DFT results

RPBE//rev-vdW-DF2 gives SiCl3OH on the Si-terminated tetragonal WSi2(112) surface at an initial O coverage of 12.9 atoms/nm² (A = 1.24 nm²) (remark: the same calculation in rev-vdW-DF2 missed its lab check on clean surfaces; the surface itself rearranges; it may split as it lands; may include a further rebuilding of the surface) an adsorption energy (negative if bound) of -0.03 eV. rev-vdW-DF2//r2SCAN+rVV10 gives SiH3(NMe2) adsorbed on 4H-SiC(000-1), with one H on each top C atom (coverage 1.02 per nm², intact) (remark: not checked against measurements) an adsorption energy (negative if bound) of -0.38 eV. RPBE//rev-vdW-DF2 gives SiCl2F2 adsorbed on Ru/Si-terminated CsCl-type RuSi(110) precovered with 12.3 F per nm² (A = 0.97 nm²) (remark: the same calculation in rev-vdW-DF2 missed its lab check on clean surfaces; the surface itself rearranges; the layer rearranges into a lower form than its reference; the layer has a lower arrangement that the search missed; may include a further rebuilding of the surface) an adsorption energy (negative if bound) of 0.14 eV and a change in adsorption energy from the clean surface (positive if weaker) of -0.11 eV. optB88-vdW//rev-vdW-DF2 predicts that adsorbed SiHCl3 on the silicon-terminated (111) surface of CoSi2 already bearing 3.6 CO per square nanometer (A = 1.12 nm²) (remark: the same calculation in rev-vdW-DF2 missed its lab check on clean surfaces) has an adsorption energy (negative if bound) of -0.62 eV and a change in adsorption energy from the clean surface (positive if weaker) of -0.12 eV. ωB97M-V//r2SCAN+rVV10 gives C2H6 on Si(100)(2×1) with a single NH2 and a single H on each dimer, the NH2 groups aligned on one side of the row (molecular adsorption, coverage 0.85 nm⁻²) (remark: not checked against measurements) an adsorption energy (negative if bound) of -0.25 eV. rev-vdW-DF2 predicts that AlH2(acac) adsorbed on Al/Cu-terminated θ-CuAl2(101) (acac: acetylacetonate) (remark: this method missed its lab check) has an adsorption energy (negative if bound) of -1.55 eV and a formation energy (against Al(s), CH4(g), H2O(g) and H2(g)) of 2.68 eV. rev-vdW-DF2 gives adsorbed Al(C2H5)Cl2 on Al/Ru-terminated RuAl(110) (remark: this method missed its lab check) an adsorption energy (negative if bound) of -2.37 eV and a formation energy (against Al(s), CH4(g), HCl(g) and H2(g)) of -3.12 eV. optB88-vdW//rev-vdW-DF2 gives AlH2Br on Al-terminated ZrAl3(110) with the ZrAl₃-type (D0₂₃) structure (remark: the same calculation in rev-vdW-DF2 missed its lab check) an adsorption energy (negative if bound) of -2.15 eV and a formation energy (against Al(s), HBr(g) and H2(g)) of -2.53 eV. RPBE//rev-vdW-DF2 predicts that NH3 adsorbed on Ir(111) precovered with 9.7 O per nm² (1.03 nm² cell) (remark: the same calculation in rev-vdW-DF2 missed its lab check on clean surfaces; the layer rearranges into a higher form than its reference, and a lower one may exist; the search may have missed a lower arrangement of the layer) has an adsorption energy (negative if bound) of -0.53 eV and a change in adsorption energy from the clean surface (positive if weaker) of 0.21 eV. ωB97M-V//r2SCAN+rVV10 predicts that Si2H6/hydroxylated β-Ga2O3(010) with terminal and bridging OH coverages of 5.8 and 5.8 nm⁻² respectively (molecular adsorption, coverage 0.73 nm⁻²) (remark: not checked against measurements) has an adsorption energy (negative if bound) of -0.55 eV. RPBE//rev-vdW-DF2 predicts that TaF5 adsorbed on Al-terminated Al3Ta(110) precovered with 15.1 F per nm² (1.4 nm² cell) (remark: the same calculation in rev-vdW-DF2 missed its lab check on clean surfaces; the surface itself rearranges; the layer rearranges into a lower form than its reference; an adsorbed state may be short-lived; the layer has a lower arrangement that the search missed; the search may have missed a lower arrangement of the layer; may include a further rebuilding of the surface) has an adsorption energy (negative if bound) of 0.16 eV. RPBE//rev-vdW-DF2 predicts that Co(Me-amd)2 adsorbed on Co/Si-terminated CoSi(100) precovered with 6.4 Cl per nm² (1.56 nm² cell, Me-amd: N,N'-dimethylacetamidinate) (remark: the same calculation in rev-vdW-DF2 missed its lab check on clean surfaces) has an adsorption energy (negative if bound) of 1.35 eV.